DFT results

In6AgTl3Li2Se12 (space group C2/m, No. 12) by HSE06 -> calculated band gap 0.78 eV